First-principles data

Dy2ZnS4 in Pnma, H at an interstitial site, in the growth that favours it most by r²SCAN with HSE06 band edges (remark: further charges may be stable) => formation energy for EF in the middle of the band gap 1.40 eV